1. Al (Fm-3m), cleavage along a (111) plane doped with Re at Al sites, Γ_Re = 3.63 nm⁻² (1 per 4 primitive 2D cells), cell charge q = 0, cleaved between atomic planes spaced by 2.30 Å: PBEsol on rescaled r²SCAN geometries (remark: the same calculation in r2SCAN missed its lab check) change in relaxed work of separation per Re atom (bulk-to-surface segregation energy, negative if embrittling) 0.71 eV, relative change in relaxed cleavage energy compared with the pristine crystal 20.8 %